- BaZrPd2Sb2 (P-3m1): optPBE-vdW calculated E$_g$ 0.0 eV
- monoclinic BeCd$_4$STe$_4$ (Cm, No. 8): LDA calculated E$_g$ 0.3 eV
- monoclinic Ir$_2$Sb$_2$SeS (P2$_1$, No. 4): r2SCAN calculated E$_g$ 1.5 eV
- ZrV3C4 (R-3m), (11-20) surface, 7.5 Å film: r2SCAN calculated E$_g$ 0.0 eV
- orthorhombic IrMgP (Pnma, No. 62), (100) surface, 9.5 Å thick layer: HSE06 calculated E$_g$ 0.0 eV
- rhombohedral GaZnPdCa (R3m, No. 160), (11$\bar{2}$0) surface, 8.7 Å thick layer: PBEsol calculated E$_g$ 0.0 eV
- ThC, (001)-cut slab, approximately 8 Å thick, with Y on the outermost Th sites: HSE12s+SOC calculated E$_g$ 0.0 eV
- monoclinic Pd$_5$Ge (C2/m, No. 12), (110) surface, 13.3 Å thick layer: HSE06 calculated E$_g$ 0.0 eV
- tetragonal ordered Rb<sub>0.8</sub>K<sub>0.2</sub>I (I4/mmm): r2SCAN+SOC calculated E$_g$ 4.1 eV
- tetragonal AlN (P4$_2$/mnm, No. 136): LDA calculated E$_g$ 3.9 eV; vs experiment: AlN (2H, P63mc): band gap = 6.2 eV (300 K)
- tetragonal WNbTa$_2$C$_4$ (P4mm, No. 99): HSE06 calculated E$_g$ 0.0 eV
- tetragonal Cr$_2$LaP$_2$ (I4/mmm, No. 139), (101) surface, 10.7 Å thick layer: HSE06 calculated E$_g$ 0.0 eV
- CaMg2Cu2, (010) film, about 9 Å thick (on the ordered crystal's own axes): HSE06 calculated E$_g$ 0.0 eV
- Fe2AlSi (P4/mmm), (110) surface, 3.9 Å film: r2SCAN calculated E$_g$ 0.0 eV
- NbSeI (F-43m): HSE03+SOC (remark: doubtful: the cell's symmetry or starting geometry may have kept it from a lower structure) calculated E$_g$ 0.0 eV
- cubic NiSb$_2$ (Pa$\bar{3}$, No. 205), (001) surface, 12.4 Å thick layer: r2SCAN calculated E$_g$ 0.0 eV